First-principles data

Compound & Space group & System & Method & Remark & Result \\
\hline
reaction RuCp2* → Ru(Cp)* + (Cp)* on Ru(10-15) precovered with 11.8 H per nm² & - & slab cell with a surface area of 1.69 nm² & harmonic transition-state theory on rev-vdW-DF2 & this method missed its lab check on clean surfaces' barriers; may be too fast, as any rise to the separated fragments isn't counted & base-10 logarithm of the reaction probability per incident gas molecule at 300 °C, if not blocked by the layer 0.0 \\
coherent, periodic (111) multilayer of perovskite-phase CaTiO$_{3}$ and CaHfO$_{3}$ & - & 1/1 cation-layer stacking, stress-free & PBEsol & not checked against measurements & total energy relative to the perovskite end members (0.5 CaTiO$_{3}$ + 0.5 CaHfO$_{3}$) 60.5 meV per formula unit \\
Si$_{3}$H$_{8}$ on Si-terminated C54 TiSi$_{2}$(111) with 5.9 preadsorbed I atoms per nm² & - & slab cell with a surface area of 1.36 nm² & RPBE//rev-vdW-DF2 & the same calculation in rev-vdW-DF2 missed its lab check on clean surfaces; it may split as it lands; an adsorbed state may be short-lived; the layer has a lower arrangement that the search missed; it binds differently on the clean surface & E$_{ads}$ − E$_{ads}$(clean surface), positive if weaker 0.04 eV \\
ZB GaAs & - & vacancy-Si pair (V$_{As}$–Si$_{As}$), charge -1, spin 1/2, about C1 symmetry, nucleus: Ga with 4 As at 2.45 to 2.46 Å, 4.13 Å from the atom with the most spin & PBEsol on HSE06 geometries & this charge is never the stable one & ∫(ρ↑ − ρ↓) dV over the atom's Voronoi cell 0.028 electrons \\
amorphous SiO2 with 4.1 OH per nm² & - & band of the rock of CH3 bonded to N (mixed with the rock of CH3 bonded to C; rock of CH2 bonded to C and N; the higher in wavenumber of 2 such; one mode per cell) at the reacting site after the step (O)2Hf(NEtMe)2* + H2O → (O)2Hf(NEtMe)(OH)* + HNEtMe (earlier: Hf(NEtMe)4 binds at O-H and loses NEtMe as HNEtMe, then the grafted group loses NEtMe as HNEtMe to another O-H), 1.5 nm² cell & r2SCAN+rVV10 & such values missed their lab check in r2SCAN+rVV10; one small patch, and a learned potential made the glass; the product may have lower forms & band position (harmonic approximation) 1236 cm⁻¹ \\
Hf(NMe2)4 adsorbed on hydroxylated monoclinic ZrO2(-111), with 2.3 terminal OH, 2.3 bridging OH and 2.3 H2O per nm² & - & coverage 0.75 per nm², intact & r2SCAN+rVV10 & partly dissociated, with a bond stretched by over 18%; at best metastable, as a reacted form is lower in r2SCAN+rVV10; a bond of the surface opens & q$_{ads}$ (Bader, net) 0.12 e; adsorption-induced vacuum level shift -0.21 eV \\
(001) surface of SnF$_{4}$ & - & reaction Sn(C2H5)2* + F* + Zn(C2H5)2(g) → Sn(C2H5)3* + ZnF(C2H5)(g) at a top Sn atom (originally bonded to 6 F), 1.65 nm² slab cell & HSE06-D3(BJ)//r2SCAN+rVV10 & not checked against measurements; a state may be metastable & ligand uptake energy (negative = exothermic) 0.51 eV \\
Al(N(CH3)2)2(Me-amd) adsorbed on Al-terminated Ni2Al3(10-11) & - & Me-amd: N,N'-dimethylacetamidinate & rev-vdW-DF2 & - & ΔZPE_ads 0.05 eV; ΔWF on adsorption, 1.93 nm² per adsorbate -0.36 eV; ω$_{max}$ of the adsorbate (harmonic) 3086 cm⁻¹ \\
the reaction Ni(EtCp)2* → Ni(EtCp)* + (EtCp)* on Ni(111) & - & - & rev-vdW-DF2 & this method puts whole depositions too far uphill & ΔE of reaction with adsorbates at infinite separation -1.78 eV \\
non-crystalline In–Ga–Zn oxide with [In]:[Ga]:[Zn] = 3:1:2 & - & O atom (neighbours In at 2.11 Å (which has 6 O), In at 2.14 Å (6 O), In at 2.18 Å (6 O), In at 2.43 Å (7 O), Zn at 2.49 Å (5 O)), quenched sample no. 6, free of defects, convolved with a 1 eV broadening function, energies calibrated on the observed peak of ZnO & r2SCAN with a full core hole & not checked against measurements; a learned potential made the glass & O K-edge absorption intensity at the top of peak 1 of 3 (as a cross section) 1.07 Mb; O K-edge XAS intensity at the top of peak 2 of 3 (as a cross section) 0.91 Mb; O K-edge XANES peak cross-section (peak 3 of 3) 0.41 Mb \\
4H-SiC(0001), with one OH on each top Si atom & - & ordered monolayer of the aminosilane C10H16F9NSi (O-H* + R-SiMe2(NMe2) → O-SiMe2R* + HNMe2, R = 1H,1H,2H,2H-perfluorohexyl) & BEEF-vdW on rev-vdW-DF2 geometries & this kind of calculation missed its lab check; on the hexagonally stacked one of this polytype's two terraces & most stable coverage by energy per molecule (among 2.04, 2.44 and 3.05) 2.04 molecules/nm² \\
non-crystalline In–Ga–Zn oxide with [In]:[Ga]:[Zn] = 2:1:3 & - & O atom (neighbours Zn at 1.94 Å (which has 4 O), Ga at 1.99 Å (5 O), Zn at 2.16 Å (5 O), In at 2.27 Å (6 O)), quenched structure 6, no defects & r2SCAN ΔSCF & not checked against measurements; a learned potential made the glass & O 1s BE shift vs. mean O BE of the defect-free film -0.63 eV \\
bare Pt(111) surface & - & O atom (in CH2O; bonded to C, and to 2 Pt of the surface) of the adsorbed product of the step OMe* → H2C=O* + H* (earlier: OMe is adsorbed alone), 0.94 nm⁻² coverage & r2SCAN+rVV10 & the program warned about the relaxation's electronic state; the product may have lower forms & interatomic distance between bonded O and C atoms 1.38 angstrom; bond length between adsorbate O and surface Pt 2.18 angstrom; vertical distance above the highest heavy atom of the adsorbate-free surface 1.7 angstrom \\
cubic NiAl & Pm-3m & pair of substitutional Si on the Al site and off-centre substitutional O on the Ni site, CsCl prototype, 108-site cell, d$_{pair}$ = 4.56 Å, d$_{sites}$ = 4.75 Å, no host atom neighboring both defects, O adjacent to 4 Al + 1 Ni & PBEsol on rescaled r2SCAN geometries & not checked against measurements; may include binding to the vacancy beside O & E$_{bind}$ (> 0 attractive, < 0 repulsive) 0.031 eV \\
hexagonal HfB$_{2}$ & P6/mmm & Ti$_{i}$ diffusion & r2SCAN & not checked against measurements; may not be converged with the cell's size & highest saddle-point energy along the Ti diffusion path relative to bulk Ti 13.25 eV \\
fluorinated (-111) facet of m-HfO$_{2}$ carrying 18.3 F per square nanometre & - & reaction HfCl3* + F* + HCl(g) → HfCl4* + HF(g) at a top Hf atom (originally bonded to 6 F; already out on the surface, 6.3 Å from its lattice site), after surface restructuring, in a cell of 1.31 nm² & r2SCAN+rVV10 & not checked against measurements; a state may be metastable; includes a rearrangement of the surface; the surface has many rebuilt forms, and lower ones may exist; the surface is metastable, as it has a lower form & ligand uptake energy (negative = exothermic) 0.47 eV \\
gas-phase dissociative ionization e⁻ + Zr(SMe)4 → Zr(SMe)3 + SMe⁺ (rearranged) + 2 e⁻ & - & - & PBE0-D3(BJ)//ωB97X-D3(BJ) & not checked against measurements & 0 K thermochemical threshold energy 11.63 eV \\
tetragonal VAl$_{3}$ & I4/mmm & D0₂₂-type, [110] shear on (001), only the resolved shear stress nonzero & r2SCAN & run without spin, though a magnetic state lies lower at the highest stress & stiffness of the softest long-wavelength acoustic mode at a shear strain of 14% 42.2 GPa; stiffness of the softest long-wavelength acoustic mode at a shear strain of 17.5% 32.3 GPa \\
wurtzite GaN alloyed with Zn and Ti at 8.33% and 8.33% of the cation sites, respectively & - & film orientation (0001), +2% biaxial strain, single quasi-random Ga$_{40}$Zn$_{4}$Ti$_{4}$N$_{48}$ supercell, lowest unconstrained path located for switching 48 formula units & LDA & not checked against measurements & transition-state energy for polarization switching, relative to the initial polar state 94.6 meV per formula unit \\
t-KNbO$_{3}$(001) (space group P4mm) between Rh-terminated RhAl(001) electrodes in short circuit & - & 16 cation planes thick, ending in NbO2 below and KO above, CsCl-type RhAl strained to fit the film, abrupt single-domain model, polarized toward the top interface, reached by spontaneous reversal from the opposite polarity & HSE06 band edges on the r2SCAN+rVV10 line-up & this method missed its lab check; the electrode is strained by up to 5.6%; sensitive to the k-mesh; carriers spilled into the film in r2SCAN+rVV10, so barriers and fields reflect a pinned band edge, not the interface & electron Schottky barrier height with polarization pointing away from the interface 0.24 eV; electron barrier height for polarization directed toward the interface 0.02 eV; hole barrier Φ$_{h}$ at the interface with negative bound polarization charge 2.67 eV; Φ$_{p}$ (P pointing toward the interface) 2.89 eV \\
lone iridium adatom at an A step on Ir(111) whose edge has nickel in every second site & - & - & transition-state theory on PBEsol & the same calculation in r2SCAN+rVV10 missed its lab check on barriers; the adatom is metastable, as it's lower once it enters or rearranges the surface; the added element's arrangement is assumed; the prefactor is assumed, and may be tenfold off & Γ$_{ex}$ per path for step descent at 25 °C 2.1e+07 s⁻¹; Γ$_{ex}$ per path for step descent at 100 °C 2.3e+08 s⁻¹; Γ$_{ex}$ per path for step descent at 250 °C 3.5e+09 s⁻¹; Γ$_{ex}$ per path for step descent at 400 °C 1.6e+10 s⁻¹ \\
(NH$_{2}$ + H)/Si(100)-(2×1) (one pair per dimer, all NH$_{2}$ on one side of the row) & - & surface Si atom (bonded to N and 2 Si, and to O of the adsorbate; 1.6 Å below the adsorbate-free surface's top heavy atom) beside reacted N2O (split into N2 (with no bond to the surface) and O (on Si)), 0.85 nm⁻² coverage & r2SCAN on r2SCAN+rVV10 geometries & other products may be lower & ground-state partial charge on Si from Bader analysis 1.68 e; net Bader charge of the core-ionized silicon atom, core-hole charge included 0.82 e \\
cubic Ag & Fm-3m & neutral vacancy (V$_{Ag}$) & PBEsol on r2SCAN geometries & not checked against measurements & energy of formation 0.99 eV \\
hydroxylated α-Al$_{2}$O$_{3}$(0001) (5.1 terminal OH/nm², 5.1 bridging OH/nm²) & - & C atom (in C3H9Si; bonded to 3 H and Si; one of 3 alike) of the adsorbed product of the step O-H* + SiMe3(NMe2) → O-SiMe3* + HNMe2, 0.73 nm⁻² coverage & PBEsol ΔSCF on r2SCAN+rVV10 geometries & not checked against measurements; the product may have lower forms & C 1s core-electron binding energy (CEBE) relative to that of C with 3 H and one Si as bonded neighbours in the free Me3SiNMe2 molecule -0.47 eV \\